Neutral V_Ca (4-fold site) in Ca5Sn3H [#69] (36-atom cell) was studied in r²SCAN, where its density of states within about 0.4 eV of the Fermi level equals 0.468 states/eV per atom.
The (100) facet of Hf2Nb2CN2 [#44] (8.8 Å film) was studied in HSE03 (remark: doubtful: it includes the strain energy of another functional's geometry), where its surface energy equals 1.7 J/m2.
Neutral V_N (site 1 of 3) in Hf5TiN5 [#12] (33-atom cell, from the pure elements) was studied in BEEF-vdW (remark: doubtful: it includes the strain energy of another functional's geometry), where its formation energy equals 3.1 eV.
The (100) facet of TiGeO4 [#119] (5.6 Å film) was studied in MACE-MPA-0 (machine-learned potential), where its surface energy equals 0.7 J/m2.
Within LDA, S substituting for As (site 1 of 2) in CaAsSe3 [P1] (1 in 6) (remark: doubtful: it includes the strain energy of another functional's geometry) is found to have a substitution energy of 0.7 eV.
Within PBEsol, LuTaN2O [#69] is found to have an onset of strong absorption (10 per μm) of 1.669 eV, a reflectance at 589 nm of 33.40 %, a refractive index at 589 nm of 3.578, an extinction coefficient at 589 nm of 0.731, a refractive index at 193 nm of 2.107 and an extinction coefficient at 193 nm of 1.527.
Mo_Ge (site 1 of 3) in IrGe4 [#152] (1 in 24) was studied in HSE06 (remark: doubtful: it includes the strain energy of another functional's geometry), where its substitution energy equals 1.2 eV.
Neutral V_Ag (site 3 of 6) in Ag15In4Bi [#123] (40-atom cell, from the pure elements) was studied in OFR2 (remark: doubtful: it includes the strain energy of another functional's geometry), where its formation energy equals 0.7 eV.